Simulation summary

With r²SCAN+rVV10, we obtain for BaSrZnAs2 (space group Cmc21) a nearest-neighbour Zn–As distance of 2.58 angstrom, a nearest-neighbour Sr–As distance of 3.02 angstrom and a nearest-neighbour Ba–As distance of 3.21 angstrom.

With r2SCAN meta-GGA, we obtain for Ag6CoF12 (space group R-3) a nearest-neighbour Co–F distance of 1.84 angstrom and a nearest-neighbour Ag–F distance of 2.17 angstrom.

With r2SCAN meta-GGA, we obtain for zinc-blende MgS a nearest-neighbour Mg–S distance of 2.45 angstrom.

With r²SCAN+U+rVV10, we obtain for NiAg<sub>3</sub>Cl<sub>8</sub> (space group C2/m) a nearest-neighbour Ni–Cl distance of 2.40 angstrom and a nearest-neighbour Ag–Cl distance of 2.44 angstrom.

Calculations on VTi<sub>5</sub>C<sub>6</sub> (space group C2/m) with r2SCAN meta-GGA yield a nearest-neighbour V–C distance of 2.12 angstrom and a nearest-neighbour Ti–C distance of 2.15 angstrom.

With r2SCAN meta-GGA, we obtain for Ti<sub>6</sub>C<sub>5</sub> (space group C2/m) a nearest-neighbour Ti–C distance of 2.06 angstrom.

Calculations on Sm2OS2 (space group P21/c) with r2SCAN meta-GGA yield a nearest-neighbour Sm–O distance of 2.31 angstrom and a nearest-neighbour Sm–S distance of 2.81 angstrom.

Calculations on In<sub>4</sub>CdP<sub>4</sub>Se (space group R3m) with r²SCAN+rVV10 yield a nearest-neighbour Cd–P distance of 2.50 angstrom, a nearest-neighbour In–P distance of 2.54 angstrom and a nearest-neighbour In–Se distance of 2.61 angstrom.

With r2SCAN meta-GGA, we obtain for InSc<sub>4</sub>N<sub>3</sub> (space group P6<sub>3</sub>/mmc) a nearest-neighbour Sc–N distance of 2.17 angstrom and a nearest-neighbour Sc–In distance of 3.15 angstrom.

Calculations on Ga<sub>2</sub>CaO<sub>4</sub> (space group Pna2<sub>1</sub>) with r2SCAN meta-GGA yield a nearest-neighbour Ga–O distance of 1.82 angstrom and a nearest-neighbour Ca–O distance of 2.26 angstrom.

Calculations on Ti<sub>4</sub>C<sub>3</sub>N (space group R-3m) with r2SCAN meta-GGA yield a nearest-neighbour Ti–C distance of 2.12 angstrom and a nearest-neighbour Ti–N distance of 2.17 angstrom.

With r2SCAN meta-GGA, we obtain for MnNdGeH (space group P4/nmm) a nearest-neighbour Nd–H distance of 2.39 angstrom and a nearest-neighbour Mn–Ge distance of 2.56 angstrom.

With r²SCAN+rVV10, we obtain for HfRb<sub>2</sub>Sb<sub>2</sub>O<sub>6</sub> (space group C2/m) a nearest-neighbour Sb–O distance of 1.94 angstrom, a nearest-neighbour Hf–O distance of 2.08 angstrom and a nearest-neighbour Rb–O distance of 2.95 angstrom.

With r2SCAN meta-GGA, we obtain for NbHf<sub>5</sub>C<sub>6</sub> (space group C2/m) a nearest-neighbour Nb–C distance of 2.28 angstrom and a nearest-neighbour Hf–C distance of 2.30 angstrom.

Calculations on Sn<sub>2</sub>InSbTe<sub>5</sub> (space group Cmc2<sub>1</sub>) with r²SCAN+rVV10 yield a nearest-neighbour In–Te distance of 2.74 angstrom, a nearest-neighbour Sb–Te distance of 2.95 angstrom and a nearest-neighbour Sn–Te distance of 3.00 angstrom.

With r2SCAN meta-GGA, we obtain for Bi<sub>2</sub>Ba<sub>5</sub>O<sub>10</sub> (space group Cc) a nearest-neighbour Bi–O distance of 2.05 angstrom and a nearest-neighbour Ba–O distance of 2.50 angstrom.

With r2SCAN meta-GGA, we obtain for CoTiB<sub>3</sub> (space group Cmcm) a closest B–B contact distance of 1.74 angstrom, a nearest-neighbour Co–B distance of 2.00 angstrom and a nearest-neighbour Ti–B distance of 2.34 angstrom.

Calculations on MoHf<sub>3</sub>C<sub>4</sub> (space group R-3m) with r2SCAN meta-GGA yield a nearest-neighbour Mo–C distance of 2.23 angstrom and a nearest-neighbour Hf–C distance of 2.30 angstrom.

With r2SCAN meta-GGA, we obtain for Zr<sub>2</sub>Hf<sub>2</sub>C<sub>3</sub> (space group C2/m) a nearest-neighbour Zr–C distance of 2.26 angstrom and a nearest-neighbour Hf–C distance of 2.27 angstrom.

With r²SCAN+rVV10, we obtain for PbSn3Te4 (space group Pm-3m) a nearest-neighbour Pb–Te distance of 3.19 angstrom and a nearest-neighbour Sn–Te distance of 3.19 angstrom.

Calculations on RbAgBi2Br8 (space group P-1) with r²SCAN+rVV10 yield a nearest-neighbour Ag–Br distance of 2.65 angstrom, a nearest-neighbour Bi–Br distance of 2.76 angstrom and a nearest-neighbour Rb–Br distance of 3.24 angstrom.

With r2SCAN meta-GGA, we obtain for ordered ZnTe<sub>0.2</sub>Se<sub>0.8</sub> (space group R3m) a nearest-neighbour Zn–Se distance of 2.44 angstrom and a nearest-neighbour Zn–Te distance of 2.57 angstrom.

Calculations on Bi2W2O9 (space group Pbcn) with r2SCAN meta-GGA yield a nearest-neighbour W–O distance of 1.77 angstrom and a nearest-neighbour Bi–O distance of 2.18 angstrom.

Calculations on Sr2CuO3 (space group Immm) with r2SCAN meta-GGA yield a nearest-neighbour Cu–O distance of 1.95 angstrom and a nearest-neighbour Sr–O distance of 2.51 angstrom.